Computed values

Formula; System; Method; Ge-C distance at the transition state (a bond that the reaction forms, shorter of two) [Å]; Ge-C distance at the transition state (a bond that the reaction forms, longer of two) [Å]; TS bond distance of the Ge–Ge bond cleaved in the reaction [Å]; Lower bound on the imaginary frequency of the transition state [cm⁻¹]
(2×1)-reconstructed Ge(100) surface with each dimer atom capped by a single H; etch step (*Ge)2(*GeH)GeH + CF2(g) → (*Ge)(*GeH)GeH-CF2-*Ge (CF2 inserting into the Ge-Ge back bond), 1.28 nm² supercell; r²SCAN+rVV10; 2.04; 2.55; 2.73; 234